Crystal & Space group & Case & Functional & Remark & Result \\
\hline
rhombohedral Al3Ga3Y2 & R-3m & - & r2SCAN+SOC & - & near-Fermi-level density of states (DOS, window half-width ≈ 0.4 eV) 0.331 states/eV per atom \\
trigonal CdAl5Co6Si3 & P31m & middle pair & DFT-PBEsol & - & near-Fermi-level density of states (DOS, window half-width ≈ 0.4 eV) 0.623 states/eV per atom \\
tetragonal Pd2Mg4Ca & P4_2/mnm & tin-on-magnesium substitution (SnMg), 1 in 16 & HSE12s & - & near-Fermi-level density of states (DOS, window half-width ≈ 0.4 eV) 0.350 states/eV per atom \\
A15 IrMo3 & - & titanium-on-molybdenum substitution (TiMo), 1 in 24 & optB88-vdW & - & near-Fermi-level density of states (DOS, window half-width ≈ 0.4 eV) 1.082 states/eV per atom \\
tetragonal Mo3W5 & P4/mmm & neutral missing tungsten atom (VW) (site 2 of 3), 32-atom cell & OFR2 & - & near-Fermi-level density of states (DOS, window half-width ≈ 0.4 eV) 0.588 states/eV per atom \\
tetragonal Al5Co4V & P4/mmm & - & DFT-HSE06 & - & near-Fermi-level density of states (DOS, window half-width ≈ 0.4 eV) 0.268 states/eV per atom \\
tetragonal BiAgLa2 & P4/mmm & copper-on-silver substitution (CuAg), 1 in 8 & DFT-r2SCAN & - & near-Fermi-level density of states (DOS, window half-width ≈ 0.4 eV) 0.839 states/eV per atom \\
tetragonal Al4CuMo & P4/mmm & manganese-on-copper substitution (MnCu), 1 in 4 & DFT-PBEsol & - & near-Fermi-level density of states (DOS, window half-width ≈ 0.4 eV) 0.598 states/eV per atom; spin polarization around the Fermi energy -12.01 %; total spin magnetic moment of the cell 3.105 μB; maximum local spin moment 2.226 μB \\
Pd14InSb & P4/mmm & neutral In-on-Pd antisite (site 4 of 5), 32-atom cell & optPBE-vdW & - & near-Fermi-level density of states (DOS, window half-width ≈ 0.4 eV) 0.957 states/eV per atom \\
hexagonal Nb3S4 & P6_3/m & lithium-on-niobium substitution (LiNb), 1 in 12 & r2SCAN+rVV10 & - & near-Fermi-level density of states (DOS, window half-width ≈ 0.4 eV) 0.367 states/eV per atom \\
monoclinic BiTi3 & C2 & neutral titanium self-interstitial (Ti_i), 32-atom cell & DFT-HSE06 & - & near-Fermi-level density of states (DOS, window half-width ≈ 0.4 eV) 0.665 states/eV per atom \\
monoclinic Mo2W3Ge2Si8 & C2/m & indium-on-germanium substitution (InGe), 1 in 6 & MS-PBEl & - & near-Fermi-level density of states (DOS, window half-width ≈ 0.4 eV) 0.176 states/eV per atom \\
rhombohedral Ga2PdRhSc4 & R-3m & tungsten-on-scandium substitution (WSc) (next to 4 Ga, 3 Pd and 1 Rh), 1 in 16 & r2SCAN-L & - & near-Fermi-level density of states (DOS, window half-width ≈ 0.4 eV) 0.614 states/eV per atom \\
monoclinic Bi4ZnMgCa2 & C2 & - & optPBE-vdW & doubtful & near-Fermi-level density of states (DOS, window half-width ≈ 0.4 eV) 0.170 states/eV per atom \\
cubic GaZnIr2 & Fm-3m & germanium-on-gallium substitution (GeGa), 1 in 8 & AM05 & - & near-Fermi-level density of states (DOS, window half-width ≈ 0.4 eV) 0.279 states/eV per atom \\
CsCl-type FeSi & - & titanium-on-silicon substitution (TiSi), 1 in 16 & r2SCAN+SOC & doubtful: the average over energy may be far from the value at the Fermi level itself, and can even change the other way & near-Fermi-level density of states (DOS, window half-width ≈ 0.4 eV) 0.475 states/eV per atom \\
triclinic Sn2TaS4Se2 & P1 & neutral missing selenium atom (VSe) (next to 1 Sn and 2 Ta), 36-atom cell & r2SCAN+D3(BJ) & - & near-Fermi-level density of states (DOS, window half-width ≈ 0.4 eV) 0.242 states/eV per atom \\
monoclinic SnBa2SiGe2 & Pc & - & DFT-PBEsol & - & near-Fermi-level density of states (DOS, window half-width ≈ 0.4 eV) 0.214 states/eV per atom; BaSiGe–BaSnGe mixing energy (P2/c endmembers as reference) 12.32 meV/atom \\
tetragonal Mo2TaB2 & P4/mbm & - & DFT-HSE06 & - & near-Fermi-level density of states (DOS, window half-width ≈ 0.4 eV) 0.363 states/eV per atom \\
tetragonal AlPt2Ti & P4/mmm & neutral missing titanium atom (VTi), 32-atom cell & r2SCAN+SOC & - & near-Fermi-level density of states (DOS, window half-width ≈ 0.4 eV) 0.662 states/eV per atom \\
orthorhombic Mo3Nb2Ta & Pmma & neutral antisite niobium on the tantalum sublattice (NbTa), 24-atom cell & DFT-HSE06 & - & near-Fermi-level density of states (DOS, window half-width ≈ 0.4 eV) 0.633 states/eV per atom \\
monoclinic BiLa4AsSe2 & P2/m & lead-on-bismuth substitution (PbBi), 25% Pb & DFT-r2SCAN & - & near-Fermi-level density of states (DOS, window half-width ≈ 0.4 eV) 0.422 states/eV per atom \\
trigonal Zn2YbAs2 & P-3m1 & neutral missing arsenic atom (VAs), 30-atom cell & HSE03 & doubtful & near-Fermi-level density of states (DOS, window half-width ≈ 0.4 eV) 0.271 states/eV per atom \\
monoclinic Au6ZrMg & C2/m & hafnium-on-zirconium substitution (HfZr), 1 in 4 & DFT-HSE06 & - & near-Fermi-level density of states (DOS, window half-width ≈ 0.4 eV) 0.281 states/eV per atom \\